DFT results

formula	space group	theory	result
Na3TiP3O9N	#1	r2SCAN+U	P–O nearest-neighbor distance 1.50 Å; P–N nearest-neighbor distance 1.72 Å; Ti–O nearest-neighbor distance 1.98 Å; Na–O nearest-neighbor distance 2.31 Å
Ti2FeCoIr2Ga2	#115	r²SCAN	Co–Ga nearest-neighbor distance 2.59 Å; Ir–Ga nearest-neighbor distance 2.59 Å; Ti–Fe nearest-neighbor distance 2.59 Å; Ti–Ir nearest-neighbor distance 2.59 Å
Ti4FeSi	P4/mcc	r²SCAN	shortest Fe–Fe bond length 2.47 Å; shortest Si–Si bond length 2.47 Å; Ti–Fe nearest-neighbor distance 2.59 Å
Hf2ZrCo	#62	r²SCAN	Hf–Co nearest-neighbor distance 2.53 Å; Zr–Co nearest-neighbor distance 2.53 Å